{"compound": "melt-quenched amorphous InGaZnO4 (quench rate 270 K/ps)", "system": "Ga atom (bonded to 4 O; 3.82 Å from the defect) at interstitial H (charge +1; as a hydroxyl; nearest metals Ga at 2.5 Å, Zn at 2.5 Å, Ga at 2.7 Å, Ga at 3.4 Å and In at 3.4 Å)", "method": "r²SCAN", "remark": "such values missed their lab check; a learned potential made the glass", "C_Q(⁷¹Ga) [MHz]": -23.5, "quadrupolar asymmetry": 0.48}